First-principles data

Crystal, Symmetry, System, Functional, Remark, Result
alpha-aluminium oxide, "R-3c, rhombohedral", "F-C pair (F_O–C_O), charge +1, spin 1, about C1 symmetry, nucleus: Al with 5 O at 1.85 to 1.99 Å and 1 C at 1.97 Å, 1.97 Å from the atom with the most spin", HSE06 hybrid DFT, the ground state is unsure, quadrupole coupling eQVzz/h of ²⁷Al -7.78 MHz; field-gradient asymmetry η 0.39; net spin on the atom (in its Voronoi cell) 0.039 electrons; net s spin on the atom (in its PAW sphere) 0.003 electrons; net p spin on the atom (in its PAW sphere) 0.011 electrons; net d spin on the atom (in its PAW sphere) 0.010 electrons
AlN (aluminium nitride), -, "vacancy-B pair (V_N–B_Al), charge 0, spin 1/2, about Cs symmetry, nucleus: Al with 4 N at 1.88 to 1.91 Å, 2.87 Å from the atom with the most spin, mean of 2 alike, the lower in isotropic coupling's size of 2 such", PBEsol on HSE06 geometries, -, quadrupole coupling eQVzz/h of ²⁷Al 2.28 MHz; net spin on the atom (in its Voronoi cell) 0.016 electrons